According to HSE, As_Ga near the Al2O3/In0.5Ga0.5As(001) heterointerface on the cation-terminated face (distance into In0.5Ga0.5As from interface 1 of 0.6 Å, interface 1 being the upper (001) face of In0.5Ga0.5As with cation termination, against Al2O3, neighbours 2 As + 2 O) (remark: one site in one model; one charge is only metastable; not converged with the cell's size; this method missed its lab check) has a transition level above valence band of amorphous Al2O3 (0/-2) of 3.99 eV and a transition level below conduction band of amorphous Al2O3 (0/-2) of 1.45 eV. According to HISS, silicon substituting for aluminum near the interface of amorphous Al2O3 on amorphous SiO2 (4.9 Å from interface 2 in a-Al2O3, coordinated by 5 O) (remark: one site in one model; the glass itself may hold the carrier; includes a wider rearrangement of the stack; not converged with the cell's size; the same calculation in HSE06 missed its lab check) has a transition level above valence band of amorphous Al2O3 (+1/-1) of 5.58 eV.